| Compound | Space group | System | Functional | Result | measured |
|---|---|---|---|---|---|
| Ca2CdZnO4 | P4/mmm | - | DFT-PBEsol | ρ_calc 5.353 g cm⁻³; average distance from each atom to its closest neighbor 2.313 Å; lattice parameter along the a axis 4.646 Å; lattice constant c 4.626 Å; mean bond length between the Ca site and its 6 nearest neighbours 2.320 Å | - |
| Hf2Zr2Si3Ge | Pm, No. 6 | (001) in-plane biaxial strain of +1.2% | DFT-PBEsol | lattice parameter along the a axis 5.337 Å; b-axis lattice constant 3.791 Å; lattice constant c 7.385 Å; ρ_calc 8.296 g cm⁻³; average distance from each atom to its closest neighbor 2.599 Å; minimum first-shell coordination distance d_min of Zr 2.695 Å | - |
| AlB2 | P6/mmm, No. 191 | in the unit cell of MgB2 | PET-OMAD-S (machine-learned potential) | GH 58.44 GPa; Hill-averaged Young's modulus 151.2 GPa; C11 449.8 GPa; C12 42.33 GPa; C13 -11.77 GPa; C33 233.6 GPa | unstrained AlB2 (P6/mmm): Young's modulus = 412 GPa |
| Ga4NP3 | R3m | - | GFN1-xTB (tight binding) | C44 33.08 GPa | - |
| Ni | Fm-3m | - | MS2 | net magnetic moment μ 0.8 μB/atom | saturation moment per atom = 0.6 μB (bulk) |
| Sc3In2AlN6 | C2/m, No. 12 | (001) in-plane biaxial strain of -1.5% | DFT (LDA) | electron band mass 0.55 m_e | - |
| HgZnOS | P3m1, No. 156 | - | DFT-PBEsol | volume 18 Å³ per atom | - |
| Zr2HfN3 | P-3m1 | - | MACE-MPA-0 (machine-learned potential) | volume 12 Å³ per atom | - |